First-principles data

VW3B8 (P6/mmm, no. 191) / MACE-MPA-0 (machine-learned potential) / G_VRH 179.8 GPa / aggregate Young's modulus Y (VRH) 445.7 GPa / C11 606.8 GPa / C12 133.3 GPa / C13 170.6 GPa / C33 427.4 GPa
Hf2SnSiO8 (Imm2) / SevenNet-l3i5 (machine-learned potential) / G_VRH 93.10 GPa / aggregate Young's modulus Y (VRH) 242.2 GPa / maximum zone-centre phonon frequency ω_max of the modelled cell 808.2 cm⁻¹ / formation energy referenced to the Immm phases of Sn3SiO8 and Hf3SiO8 17.23 meV/atom / VRH Poisson's ratio 0.300 / longitudinal wave velocity of the polycrystalline aggregate 6.548 km/s
Ti8CuNi2Pt (I4/mmm) / EAM (force field) / G_VRH 32.12 GPa / aggregate Young's modulus Y (VRH) 88.48 GPa / maximum zone-centre phonon frequency ω_max of the modelled cell 288.1 cm⁻¹ / VRH Poisson's ratio 0.377 / longitudinal wave velocity of the polycrystalline aggregate 4.952 km/s / aggregate shear-wave velocity V_S 2.199 km/s
Os4Sb4Te3S (P1, no. 1) / PET-MAD-S 1.6 (machine-learned potential) / G_VRH 83.06 GPa / aggregate Young's modulus Y (VRH) 204.0 GPa / maximum zone-centre phonon frequency ω_max of the modelled cell 337.1 cm⁻¹ / formation energy referenced to the P21/c phases of OsSbTe and OsSbS 41.67 meV/atom / VRH Poisson's ratio 0.228 / longitudinal wave velocity of the polycrystalline aggregate 4.713 km/s